Calculated properties

MgScAg2 [Fm-3m, No. 225] by r2SCAN meta-GGA => mean atomic volume 19 Å³/atom
CaAg5Mg [I-4m2, No. 119] by DFT-LDA => mean atomic volume 18 Å³/atom
Pt5S3Se5Te2 [P3m1] by HSE06+D3(BJ) (remark: doubtful: it relaxed to a cell whose proportions differ from the given one's by over 8%) => mean atomic volume 19 Å³/atom
FrRb3Se2 [P-4m2, No. 115] by r2SCAN meta-GGA => mean atomic volume 46 Å³/atom
BaSrNiGa [R3m, No. 160], at 2 GPa by HSE06 hybrid DFT => mean atomic volume 32 Å³/atom
KIF2 [P63/mmc, No. 194], -1.5% biaxial strain in the (10-10) plane by DFT (PBEsol) => mean atomic volume 25 Å³/atom
ScWN3 [P21/m, No. 11] by r2SCAN meta-GGA => mean atomic volume 14 Å³/atom
Zr2SnSe3Te3 [P3m1, No. 156] by rVV10 => mean atomic volume 30 Å³/atom
LaGaSeS [Pm, No. 6] by TM => mean atomic volume 23 Å³/atom
CuBC4N4 [P-43m] by ωB97X (remark: doubtful: the cell isn't fully relaxed) => mean atomic volume 16 Å³/atom
AlNbO4 [I-4m2, No. 119], started as I-4m2 by MACE-MPA-0 (machine-learned potential) => mean atomic volume 12 Å³/atom
K2InScS4 [P-3m1, No. 164] by r2SCAN meta-GGA => mean atomic volume 24 Å³/atom
ScS2 [C2/m, No. 12] by r2SCAN meta-GGA => mean atomic volume 20 Å³/atom
CaICl [C2/m, No. 12] by r2SCAN+rVV10 => mean atomic volume 34 Å³/atom
TaNi [P4/nmm, No. 129], +1.5% biaxial strain in the (001) plane by vdW-DF => mean atomic volume 15 Å³/atom
MoW3 [Immm] by EAM (force field) => mean atomic volume 16 Å³/atom
HfTiGe4 [Amm2], -2.4% biaxial strain in the (001) plane by r2SCAN meta-GGA => mean atomic volume 16 Å³/atom
Mo6SiAs [Pm-3, No. 200] by HSE06 hybrid DFT => mean atomic volume 15 Å³/atom
Ga3Al2N2As3 [I-4m2, No. 119] by DFT (PBEsol) => mean atomic volume 17 Å³/atom
MgHg4SeTe4 [Imm2], at 2 GPa by DFT-LDA => mean atomic volume 31 Å³/atom
NaRbTe [F-43m, No. 216] by r2SCAN+rVV10 => mean atomic volume 42 Å³/atom
Ag2ZnGeS4 [Pc, No. 7] by r2SCAN meta-GGA => mean atomic volume 22 Å³/atom
OsN2 [Pnnm] by r2SCAN meta-GGA => mean atomic volume 9 Å³/atom
NaBSiS4 [I-4, No. 82] by DFT (PBEsol) => mean atomic volume 20 Å³/atom